Within DFT (r2SCAN), Ti$_{2}$CdSi (space group Pmmm, No. 47) is found to have an electronic DOS in a window of about ±0.2 eV centered on the Fermi energy of 0.792 states/eV per atom and a Fermi velocity averaged over the Fermi surface of 2.582 10⁵ m/s.